Computed values

1. orthorhombic HfTi3N4Cl4 [Cmm2, orthorhombic]: LDA orientationally averaged effective hole mass (harmonic average) 0.345 m_e
2. tetragonal K3NbO8 [I-42m, tetragonal], cell parameters taken from Rb3NbO8: revTPSS (remark: doubtful) orientationally averaged effective hole mass (harmonic average) 5.061 m_e